Q: What does r²SCAN give for orthorhombic NiRuTaW (Pmmm, #47)?
A: The mass density is 15.18 g/cm³, the mean NN distance is 2.698 Å, the lattice parameter along the a axis is 3.787 Å, the b is 3.844 Å, the c lattice constant is 3.943 Å and the average distance from the Ta site to its 12 nearest neighbors is 2.728 Å.

Q: What does r²SCAN give for CaO (pressure: 8 GPa)?
A: The static dielectric constant ε0 is 12.
As measured, CaO (NaCl type, Fm-3m) at ambient pressure has a static permittivity of 11.8.

Task: estimate the r²SCAN result for tetragonal In4NiPd (P4/mmm, #123).
Answer: mass density 8.359 g/cm³, mean NN distance 2.696 Å, lattice parameter along the a axis 4.422 Å, c lattice constant 6.344 Å and average distance from the Pd site to its 8 nearest neighbors 2.760 Å

Task: estimate the r2SCAN+D3(BJ) result for hexagonal AsBrTe (P6_3mc, #186).
Answer: E_f -0.3 eV atom⁻¹